- CuAg3Au3Ga2 (P-62m): r²SCAN crystal density 12.61 g cm⁻³, energy relative to competing phases 49 meV/atom, D(EF) 0.23 per eV per atom
- BaRu2Ga9 (P6/mmm): r²SCAN modulus of elasticity in shear 39 GPa, modulus of elasticity 101 GPa
- Sr2IrTaO6 (I4/m): r²SCAN volume per atom 12.6 Å³/atom
- Cs2GaTaSe4S (C2): r²SCAN+rVV10 E_form -1.20 eV atom⁻¹
- (110) Sr2Ga3Ge surface (Fmmm): r²SCAN electron work function 3.53 eV
- B14As3P11 (C2): r²SCAN+rVV10 modulus of elasticity in shear 166 GPa, modulus of elasticity 373 GPa
- (610) Be11PtSe12 surface (Pmna): r²SCAN (remark: perhaps lowered by a distortion) specific surface energy 0.17 J/m2
- Fe2Pd5Pt2 (C2/m): r²SCAN energy gain of the FM state over the most stable alternative spin configuration 52 meV per magnetic atom
- (211) HfMnRh2 surface (Fm-3m): r²SCAN specific surface energy 2.26 J/m2
- TiRu4AlGe2 (I4/mmm): r²SCAN volume per atom 13.5 Å³/atom
- (11-22) Hf5Pd3 surface (P6_3/mcm): r²SCAN electron work function 3.89 eV
- Cs2Au2SnS4 (Fddd): r²SCAN+rVV10 crystal density 5.66 g cm⁻³, energy relative to competing phases -35 meV/atom, cohesion energy 3.61 eV atom⁻¹
- LiY2AgTe4 (P2_1): HSE calculated minimum direct energy gap 1.48 eV
- LiScZr11O23 (P1): r²SCAN calculated energy band gap 1.47 eV
- Fe2Sb (P4/nmm): r²SCAN E_form 0.04 eV atom⁻¹
- InCl (Cmcm): r²SCAN+rVV10 E_form -1.00 eV atom⁻¹; vs measured: InCl (P213): formation enthalpy -186.2 kJ/mol, or -0.9649 eV/atom (298.15 K)